Computed values

## GeSb₂Se₄ in R-3m
r2SCAN+rVV10 results
remark: has imaginary modes; may be too low, without LO-TO splitting
highest phonon frequency: 211 cm-1

## beta-NaFeO2-type SnMgN₂, at 600 K
r2SCAN results
lattice thermal conductivity (a): 20 W/(m K)
lattice thermal conductivity (b): 19 W/(m K)
lattice thermal conductivity (c): 21 W/(m K)

## GaSr₃N₃ in P6₃/m, at 600 K
r2SCAN results
cubic forces at classical thermal displacements percent of harmonic: 26
four phonon percent of heat carrying phonons scattering: 9
tunnelling percent of conductivity: 12

## antiperovskite TlSm₃C
r2SCAN + spin-orbit coupling results
remark: The undoped crystal's own electrons and holes change the coefficient by 10 μV/K or more up to 10²⁰ per cm³ at 300 K, up to 10²¹ at 600 K and up to 10²¹ at 900 K, and the second set's often at heavier doping and lower temperature too. Those values hang on the overlap, and on giving electrons and holes the same relaxation time. r2SCAN can close a real gap. In the DFT code and without spin-orbit coupling, HSE06 gives these bands no gap
undoped carriers of each sign (300 K): 1.8e+20 per cm³
undoped carriers of each sign (600 K): 3.5e+20 per cm³
undoped carriers of each sign (900 K): 5.8e+20 per cm³

## CuKC₂ in P4₂/mmc
HSE06 results
electronic permittivity: 3.24
refractive index: 1.80
birefringence: 0.255
reflectance below the gap: 0.082
electronic polarisability: 9.18 Å³ per formula unit

## Cr₂BaO₄ in Pmmn
r2SCAN+U and HSE06 results
highest polar longitudinal frequency: 678 cm-1

## InY₃O₆ in R-3, at 300 K
r2SCAN results
frequency below which heat is carried in 100 nm grains (50%): 86 cm-1
frequency below which heat is carried in 100 nm grains (90%): 205 cm-1

## BaLaGaO4 in P212121
r2SCAN results
remark: without LO-TO splitting
highest zone-center phonon frequency: 699 cm⁻¹

## Na5Zr2F13 in C2/m
r2SCAN results
rms displacement at 298 K (F, a): 0.132 Å
rms displacement at 298 K (F, b): 0.137 Å
rms displacement at 298 K (F, c): 0.128 Å

## PrNaTe₂ in Fd-3m
r2SCAN+rVV10 results
vibrational free energy (50 K): 18 meV/atom
vibrational free energy (100 K): 11 meV/atom
vibrational free energy (200 K): -18 meV/atom
vibrational free energy (298 K): -59 meV/atom
vibrational free energy (600 K): -229 meV/atom
vibrational free energy (1000 K): -514 meV/atom

## Sc₂FeS₄ in Fd-3m
r2SCAN results
highest mode slope: 7.1 cm-1/GPa
highest mode Gruneisen parameter: 1.54
least Gruneisen parameter of modes from 50 cm-1: -0.9
bulk modulus: 79 GPa

## Bi₂EuCaCs₂ in P-4m2, at 300 K
r2SCAN+rVV10 results
frequency below which heat is carried (50%): 22 cm-1
frequency below which heat is carried (90%): 60 cm-1

## γ-Li₃PS₄
r2SCAN results
refractive indices for light polarised (along a): 1.960
refractive indices for light polarised (along b): 1.957
refractive indices for light polarised (along c): 1.980

## C₁₆H₈Cl₂Cu₂N₄O₂ in P-1, free carriers (electrons)
r2SCAN + spin-orbit coupling results
remark: The undoped crystal's own electrons and holes change the coefficient by 10 μV/K or more up to 10¹⁹ per cm³ at 300 K, up to 10²⁰ at 600 K and up to 10²¹ at 900 K, and the second set's often at heavier doping and lower temperature too. Those values, of which some even have their sign reversed, hang on the gap, and on giving electrons and holes the same relaxation time. r2SCAN usually makes a gap too narrow. HSE06 gives these bands a gap of 0.80 eV; The electrons are so heavy that they may hop rather than move in bands, which the calculation assumes
Seebeck coefficient at 300 K (doping 1e+18 per cm³): -96 μV/K
Seebeck coefficient at 300 K (doping 1e+19 per cm³): -346 μV/K
Seebeck coefficient at 300 K (doping 1e+20 per cm³): -270 μV/K
Seebeck coefficient at 300 K (doping 1e+21 per cm³): -74 μV/K

## CrY₂SbO₇ in Imma, at 300 K
r2SCAN+U results
lattice thermal conductivity within one 100 nm grain (a): 2.8 W/(m K)
lattice thermal conductivity within one 100 nm grain (b): 3.0 W/(m K)
lattice thermal conductivity within one 100 nm grain (c): 2.6 W/(m K)

## TaTiGaO₆ in P4₂nm
r2SCAN results
remark: has imaginary modes
most imaginary phonon frequency: -32 cm-1
highest phonon frequency: 848 cm-1